Calculated properties

Task: estimate the hybrid DFT (HSE06) result for Sn2InLiCl6 [R3].
Answer: calculated minimum vertical gap between the valence and conduction bands 3.14 eV, bandgap calculated with spin–orbit coupling (SOC) 3.01 eV and calculated Eg^dir (with SOC) 3.05 eV